Computed values

Li₃Tc₂O₆ in C2/m was studied in DFT-r2SCAN, where its hole mass (at 3° from a) equals 1.8 m_e, its hole mass (along b) equals 2.9 m_e and its hole mass (at 3° from the normal to the ab plane) equals 28 m_e. K2U3O8(IO3)4 in P-1 was studied in DFT-HSE06, where its computed band gap equals 4.05 eV.